Simulation summary

CaGeSi (P2/m) by r2SCAN -> DOS at E$_{F}$ 0.17 per eV per atom
Hf$_{3}$GaC (Cmcm) by r2SCAN -> DOS at E$_{F}$ 0.47 per eV per atom
VRh3Pt12 (P4/mmm) by r2SCAN -> DOS at E$_{F}$ 1.36 per eV per atom
FeCo$_{2}$Al$_{8}$ (Immm) by r2SCAN -> DOS at E$_{F}$ 0.19 per eV per atom